Computed values

Calculations on the Ti_Hf–O_i complex in o-hafnium(IV) oxide (space group Pca2_1) (charge -1, spin 1/2, about C1 symmetry, nucleus: Ti with 7 O at 1.86 to 2.44 Å, part of the defect, 2.96 Å from the atom with the most spin) with DD-PBE0 on HSE06 geometries (remark: not checked against measurements; this charge is never the stable one; the electron may be partly the host's own) yield a CQ(⁴⁷Ti) of 39.7 MHz.